r2SCAN-D4/SMD//B3LYP-D4 predicts that the aqueous cleavage of the Ge-Si bond of GeH(GeH3)2-SiH3 (a cluster model of SiGe) by HF (3 further explicit waters, etchant at 1 mol/L, direct path with no adduct) (remark: this method missed its lab check; ωB97M-V's barriers for Ge and SiGe are far above those from measured etch rates) has a Gibbs free energy of activation ΔG‡ at 25 °C for the greatest climb from the reactants or any previously reached minimum of 189.0 kJ mol⁻¹ and a log10 of the per-bond transition state theory rate in s⁻¹ at 25 °C in 1 M etchant of -20.3.

DLPNO-CCSD(T)/CBS//B3LYP-D4 plus ωB97M-V/SMD solvation gives the reaction of HF(aq) with the low-k SiOCH model cluster Si(CH3)2(OH)-OSiH3 that cleaves the Si–O bond (associative alternative to the lowest reaction path identified, at 1 M etchant with 3 more explicit waters) (remark: this method missed its lab check) a Gibbs free energy of activation ΔG‡ at 25 °C for the greatest climb from the reactants or any previously reached minimum of 95.1 kJ mol⁻¹.

LC-ωPBE-D3(BJ)/SMD//B3LYP-D4 gives the aqueous oxidation of the Si-Si bond of Si(BH3⁻)(SiH3)(OH)-SiH3 (a cluster model of silicon with boron) by HO2⁻ (3 further explicit waters, etchant at 1 mol/L, multistep oxidation) (remark: this method missed its lab check; continuum solvation is poor at so high a charge) a Gibbs free energy of activation ΔG‡ at 25 °C for the greatest climb from the reactants or any previously reached minimum of 84.3 kJ mol⁻¹ and a log10 of the per-bond transition state theory rate in s⁻¹ at 25 °C in 1 M etchant of -2.0.

PBE0-D3(BJ)/SMD//B3LYP-D4 predicts that the aqueous cleavage of the Si-O bond of Si-OH at a corner of the cage Si4O6, whose other corners bear H (a cluster model of SiO2) by HF with H3O⁺ (3 further explicit waters, etchant at 1 mol/L, its parts already together, associative path) (remark: this method missed its lab check) has a Gibbs free energy of activation ΔG‡ at 25 °C for the greatest climb from the reactants or any previously reached minimum of 51.8 kJ mol⁻¹ and a log₁₀(k_TST/s⁻¹) per bond (25 °C, [preassociated etchant] = 1 M) of 3.7.

PBE0-D3(BJ)/SMD//B3LYP-D4 predicts that the aqueous cleavage of the Si-N bond of SiF3-NHSiH3 (a cluster model of silicon nitride) by water (helped by acetic acid) (associative attack at 1 molar etchant, with 3 more water molecules included explicitly) (remark: this method missed its lab check; ωB97M-V's Si-N barriers are far below those from measured etch rates) has a Gibbs free energy of activation ΔG‡ at 25 °C for the greatest climb from the reactants or any previously reached minimum of 27.6 kJ mol⁻¹ and a log10 of the per-bond transition state theory rate in s⁻¹ at 25 °C in 1 M etchant of 8.0.

r2SCAN-D4/SMD//B3LYP-D4 gives the aqueous cleavage of the Si-O bond of Si(CH3)3-OSiH3 (a cluster model of a low-k organosilicate) by HF with acetic acid (microsolvated by 3 additional H2O, c(preassociated etchant) = 1 mol/L, direct path without an adduct) (remark: this method missed its lab check) a Gibbs free energy of activation ΔG‡ at 25 °C for the greatest climb from the reactants or any previously reached minimum of 92.0 kJ mol⁻¹ and a log₁₀(k_TST/s⁻¹) per bond (25 °C, [preassociated etchant] = 1 M) of -3.3.

ωB97M-V/SMD//B3LYP-D4 gives the reaction in water in which HF, acting with HCl, cleaves the Si–O bond of a Si(OSiH3)(OH)2-OSiH3 cluster used to model SiO2 (extra explicit H2O: 3, etchant: 1 mol/L, preassociated, mechanism: associative) (remark: this method missed its lab check) a Gibbs free energy of activation ΔG‡ at 25 °C for the greatest climb from the reactants or any previously reached minimum of 58.9 kJ mol⁻¹ and a log₁₀(k_TST/s⁻¹) per bond (25 °C, [preassociated etchant] = 1 M) of 2.5.

DLPNO-CCSD(T)/CBS//B3LYP-D4 plus ωB97M-V/SMD solvation gives the aqueous cleavage of the Si-Si bond of Si(OH)3-SiH3 (a cluster model of silicon) by F⁻ (4 further explicit waters, etchant at 1 mol/L, associative path) (remark: this method missed its lab check) a Gibbs free energy of activation ΔG‡ at 25 °C for the greatest climb from the reactants or any previously reached minimum of 49.9 kJ mol⁻¹ and a log10 of the per-bond transition state theory rate in s⁻¹ at 25 °C in 1 M etchant of 4.0.

LC-ωPBE-D3(BJ)/SMD//B3LYP-D4 gives the aqueous cleavage of the Si-Si bond of SiH2-SiH2 in the ring SiH2(SiH2)3 (a cluster model of amorphous silicon) by water (3 additional explicit water molecules, pure water, direct pathway without an adduct) (remark: this method missed its lab check) a Gibbs free energy of activation ΔG‡ at 25 °C for the greatest climb from the reactants or any previously reached minimum of 105.7 kJ mol⁻¹ and a log10 of the reaction rate per bond in 1/s from the Eyring equation for pure water at 25 °C of -5.7.

ωB97M-V/C-PCM//B3LYP-D4 gives the aqueous cleavage of the Si-Si bond of Si(SiH3)2(OH)-SiH3 (a cluster model of silicon) by HF with HCl (3 further explicit waters, etchant at 1 mol/L, its parts already together, an alternative to the lowest path found, direct path with no adduct) (remark: this method missed its lab check) a Gibbs free energy of activation ΔG‡ at 25 °C for the greatest climb from the reactants or any previously reached minimum of 140.8 kJ mol⁻¹.

ωB97M-V/C-PCM//B3LYP-D4 predicts that the reaction of SiF3-OPO(OH)2 (phosphosilicate glass model cluster) with OH⁻ in water to break the Si–O bond (associative alternative to the lowest reaction path identified, at 1 M etchant with 3 more explicit waters) (remark: this method missed its lab check) has a Gibbs free energy of activation ΔG‡ at 25 °C for the greatest climb from the reactants or any previously reached minimum of 28.1 kJ mol⁻¹.

PBE0-D3(BJ)/SMD//B3LYP-D4 gives the aqueous cleavage of the Si-N bond of Si(NH2)3-NHSi(NH2)3 (a cluster model of silicon nitride) by acid hydrolysis with H3O⁺ (3 further explicit waters, etchant at 1 mol/L, associative path) (remark: this method missed its lab check; probably overstates the barrier, as another protonated group would leave first; another path, with a much lower barrier, may be taken instead; ωB97M-V's Si-N barriers are far below those from measured etch rates) a Gibbs free energy of activation ΔG‡ at 25 °C for the greatest climb from the reactants or any previously reached minimum of 56.5 kJ mol⁻¹ and a log10 of the per-bond transition state theory rate in s⁻¹ at 25 °C in 1 M etchant of 2.9.

LC-ωPBE-D3(BJ)/SMD//B3LYP-D4 predicts that the aqueous cleavage of the Si-O bond of Si(OH)3-OSi(OH)3 (a cluster model of SiO2) by water (helped by acetic acid) (associative attack at 1 molar etchant, with 3 more water molecules included explicitly) (remark: this method missed its lab check) has a Gibbs free energy of activation ΔG‡ at 25 °C for the greatest climb from the reactants or any previously reached minimum of 81.8 kJ mol⁻¹ and a log10 of the per-bond transition state theory rate in s⁻¹ at 25 °C in 1 M etchant of -1.5.

ωB97M-V/C-PCM//B3LYP-D4 predicts that rupture of the Si–O bond of Si(OSiH3)F2-OSiH3 (a molecular model of SiO2) on water attack assisted by 1,2-diaminoethane in aqueous medium (associative attack at 1 molar etchant, with 3 more water molecules included explicitly) (remark: this method missed its lab check) has a Gibbs free energy of activation ΔG‡ at 25 °C for the greatest climb from the reactants or any previously reached minimum of 52.6 kJ mol⁻¹ and a log10 of the per-bond transition state theory rate in s⁻¹ at 25 °C in 1 M etchant of 3.6.

ωB97M-V/C-PCM//B3LYP-D4 gives the aqueous oxidation of the Ge-Si bond of GeH-Si at a corner of a ten-atom cage cut from silicon and capped with H, as on a (111) face, with Si elsewhere (a cluster model of SiGe) by H2O2 (multistep oxidation in 1 M etchant with 3 extra explicit solvent waters) (remark: this method missed its lab check; ωB97M-V's barriers for Ge and SiGe are far above those from measured etch rates) a Gibbs free energy of activation ΔG‡ at 25 °C for the greatest climb from the reactants or any previously reached minimum of 137.3 kJ mol⁻¹ and a log10 of the per-bond transition state theory rate in s⁻¹ at 25 °C in 1 M etchant of -11.3.

r2SCAN-D4/SMD//B3LYP-D4 predicts that the aqueous oxidation of the Si-Ge bond of SiH(GeH3)2-GeH3 (a cluster model of SiGe) by peracetic acid (3 further explicit waters, etchant at 1 mol/L, an alternative to the lowest path found, one-step oxidation) (remark: this method missed its lab check; ωB97M-V's barriers for Ge and SiGe are far above those from measured etch rates) has a Gibbs free energy of activation ΔG‡ at 25 °C for the greatest climb from the reactants or any previously reached minimum of 84.1 kJ mol⁻¹.

ωB97M-V/C-PCM//B3LYP-D4 predicts that the aqueous cleavage of the Si-O bond of Si(OSiH3)(CH3)2-OSiH3 (a cluster model of a low-k organosilicate) by OH⁻ (3 further explicit waters, etchant at 1 mol/L, associative path) (remark: this method missed its lab check) has a Gibbs free energy of activation ΔG‡ at 25 °C for the greatest climb from the reactants or any previously reached minimum of 60.7 kJ mol⁻¹ and a log10 of the per-bond transition state theory rate in s⁻¹ at 25 °C in 1 M etchant of 2.2.

ωB97M-V/SMD//B3LYP-D4 predicts that the aqueous cleavage of the Si-Si bond of SiH2(SiH3)-SiH3 (a cluster model of silicon) by NH3 (3 further explicit waters, etchant at 1 mol/L, direct path with no adduct) (remark: this method missed its lab check) has a Gibbs free energy of activation ΔG‡ at 25 °C for the greatest climb from the reactants or any previously reached minimum of 149.9 kJ mol⁻¹, a log10 of the per-bond transition state theory rate in s⁻¹ at 25 °C in 1 M etchant of -13.5 and a log k2 (Eyring, per bond, k2 in M⁻¹ s⁻¹, 25 °C, infinite dilution) of -13.5.

ωB97M-V/SMD//B3LYP-D4 predicts that Si–N bond cleavage in the silicon oxynitride cluster model Si(OSiH3)2(NH2)-NHSiH3 by HF in aqueous solution (associative attack at 1 molar etchant, with 3 more water molecules included explicitly) (remark: this method missed its lab check; probably overstates the barrier, as another protonated group would leave first; ωB97M-V's Si-N barriers are far below those from measured etch rates) has a Gibbs free energy of activation ΔG‡ at 25 °C for the greatest climb from the reactants or any previously reached minimum of 56.6 kJ mol⁻¹, a log10 of the per-bond transition state theory rate in s⁻¹ at 25 °C in 1 M etchant of 2.9 and a log k2 (Eyring, per bond, k2 in M⁻¹ s⁻¹, 25 °C, infinite dilution) of 8.2.

ωB97M-V/SMD//B3LYP-D4 predicts that the aqueous-phase reaction of HF2⁻ with Si(OH)3-SiH3 (Si cluster model) that breaks the Si-Si bond (no further explicit waters, etchant at 1 mol/L, associative path) (remark: this method missed its lab check; B3LYP-D4 and ωB97M-V disagree, so the saddle may be misplaced; with so few waters the separated reactants lie too high, so the etchant seems too reactive) has a Gibbs free energy of activation ΔG‡ at 25 °C for the greatest climb from the reactants or any previously reached minimum of 40.8 kJ mol⁻¹, a log10 of the per-bond transition state theory rate in s⁻¹ at 25 °C in 1 M etchant of 5.6 and a log k2 (Eyring, per bond, k2 in M⁻¹ s⁻¹, 25 °C, infinite dilution) of 6.7.

ωB97M-V/C-PCM//B3LYP-D4 gives the aqueous cleavage of the Ge-Ge bond of GeF3-GeH3 (a cluster model of germanium) by HF (3 further explicit waters, etchant at 1 mol/L, associative path) (remark: this method missed its lab check; ωB97M-V's barriers for Ge and SiGe are far above those from measured etch rates) a Gibbs free energy of activation ΔG‡ at 25 °C for the greatest climb from the reactants or any previously reached minimum of 184.4 kJ mol⁻¹ and a log10 of the per-bond transition state theory rate in s⁻¹ at 25 °C in 1 M etchant of -19.5.

r2SCAN-D4/SMD//B3LYP-D4 gives aqueous Si–O hydrolysis (cluster: Si(OH)F2-OSi(OH)3, model for: SiO2, reagent: H2O, assisting species: H3PO4) (associative alternative to the lowest reaction path identified, at 1 M etchant with 3 more explicit waters) (remark: this method missed its lab check) a Gibbs free energy of activation ΔG‡ at 25 °C for the greatest climb from the reactants or any previously reached minimum of 57.1 kJ mol⁻¹.

ωB97M-V/SMD//B3LYP-D4 predicts that HF-induced Ge-H cleavage in Ge(GeH3)2(OH)-H (Ge cluster model, aqueous) (associative alternative to the lowest reaction path identified, at 1 M etchant with 3 more explicit waters) (remark: this method missed its lab check; ωB97M-V's barriers for Ge and SiGe are far above those from measured etch rates) has a Gibbs free energy of activation ΔG‡ at 25 °C for the greatest climb from the reactants or any previously reached minimum of 129.3 kJ mol⁻¹.

ωB97M-V/C-PCM//B3LYP-D4 gives Si-Si bond cleavage in Si(OH)3-SiH2OH (a cluster model of silicon) by HF in aqueous solution (associative attack at 1 molar etchant, with 3 more water molecules included explicitly) (remark: this method missed its lab check) a Gibbs free energy of activation ΔG‡ at 25 °C for the greatest climb from the reactants or any previously reached minimum of 84.9 kJ mol⁻¹ and a log10 of the per-bond transition state theory rate in s⁻¹ at 25 °C in 1 M etchant of -2.1.

LC-ωPBE-D3(BJ)/SMD//B3LYP-D4 predicts that the aqueous cleavage of the Si-O bond of Si(CH3)(OH)2-OSiH3 (a cluster model of a low-k organosilicate) by water (helped by NH4⁺) (associative alternative to the lowest reaction path identified, at 1 M etchant with 3 more explicit waters) (remark: this method missed its lab check) has a Gibbs free energy of activation ΔG‡ at 25 °C for the greatest climb from the reactants or any previously reached minimum of 122.3 kJ mol⁻¹.

LC-ωPBE-D3(BJ)/SMD//B3LYP-D4 predicts that Si-C bond breaking by F⁻ in the water-solvated SiF3-CH3 cluster model of a low-dielectric-constant organosilicate (associative alternative to the lowest reaction path identified, at 1 M etchant with 3 more explicit waters) (remark: this method missed its lab check; rough, as a constrained structure stands in for a saddle) has a Gibbs free energy of activation ΔG‡ at 25 °C for the greatest climb from the reactants or any previously reached minimum of 129.6 kJ mol⁻¹.

r2SCAN-D4/SMD//B3LYP-D4 gives the aqueous cleavage of the Si-Cl bond of Si(SiH3)3-Cl (a cluster model of silicon after a halogen's etch) by F⁻ (3 further explicit waters, etchant at 1 mol/L, associative path) (remark: this method missed its lab check; rough, as its top isn't a saddle) a Gibbs free energy of activation ΔG‡ at 25 °C for the greatest climb from the reactants or any previously reached minimum of 44.0 kJ mol⁻¹ and a log10 of the per-bond transition state theory rate in s⁻¹ at 25 °C in 1 M etchant of 5.1.

r2SCAN-D4/SMD//B3LYP-D4 predicts that Si–O bond cleavage by H2O in the PSG cluster model SiF3-OPO(OH)2 in aqueous solution (in neat water with 3 additional explicit waters, associative route) (remark: this method missed its lab check) has a Gibbs free energy of activation ΔG‡ at 25 °C for the greatest climb from the reactants or any previously reached minimum of 17.8 kJ mol⁻¹ and a log10 of the reaction rate per bond in 1/s from the Eyring equation for pure water at 25 °C of 9.7.

r2SCAN-D4/SMD//B3LYP-D4 predicts that the aqueous cleavage of the Si-O bond of Si(OH)2(O⁻)-OSiH3 (a cluster model of SiO2 in an alkali) by H3PO4 (3 further explicit waters, etchant at 1 mol/L, an alternative to the lowest path found, associative path) (remark: this method missed its lab check) has a Gibbs free energy of activation ΔG‡ at 25 °C for the greatest climb from the reactants or any previously reached minimum of 67.6 kJ mol⁻¹.

PBE0-D3(BJ)/SMD//B3LYP-D4 predicts that the aqueous cleavage of the Si-N bond of Si(NH2)3-NH2 (a cluster model of silicon nitride) by F⁻ (3 further explicit waters, etchant at 1 mol/L, associative path) (remark: this method missed its lab check; ωB97M-V's Si-N barriers are far below those from measured etch rates) has a Gibbs free energy of activation ΔG‡ at 25 °C for the greatest climb from the reactants or any previously reached minimum of 75.1 kJ mol⁻¹ and a log10 of the per-bond transition state theory rate in s⁻¹ at 25 °C in 1 M etchant of -0.4.

ωB97M-V/C-PCM//B3LYP-D4 gives the aqueous cleavage of the Si-Ge bond of SiH2(OH)-GeH3 (a cluster model of SiGe) by HF (3 further explicit waters, etchant at 1 mol/L, associative path) (remark: this method missed its lab check; ωB97M-V's barriers for Ge and SiGe are far above those from measured etch rates) a Gibbs free energy of activation ΔG‡ at 25 °C for the greatest climb from the reactants or any previously reached minimum of 69.6 kJ mol⁻¹ and a log10 of the per-bond transition state theory rate in s⁻¹ at 25 °C in 1 M etchant of 0.6.

r2SCAN-D4/SMD//B3LYP-D4 predicts that water-induced Si–C bond rupture in a low-κ organosilicate modeled as a SiF3-CH3 cluster in aqueous solution (+4 explicit H2O, pure H2O, associative, not the lowest path found) (remark: this method missed its lab check) has a Gibbs free energy of activation ΔG‡ at 25 °C for the greatest climb from the reactants or any previously reached minimum of 134.2 kJ mol⁻¹.